Simulation summary

Crystal & Symmetry & Case & Theory & Remark & Work function φ [eV] \\
\hline
Sc2SiTe (10-10) & R-3m, #166 & film 4.5 angstroms in thickness & HSE06 & - & 3.8 \\
TaMoB & - & (001) film, about 8 Å thick (on the ordered crystal's own axes), with Re for the outermost Mo & PBEsol & - & 4.1 \\
Ba9Ga4 (0 0 1) & I4/m, #87 & film 8.4 angstroms in thickness & HISS & - & 2.4 \\
CaPb (1 1 0) & P4/mmm, #123 & film 10.1 angstroms in thickness & r2SCAN & doubtful & 2.9 \\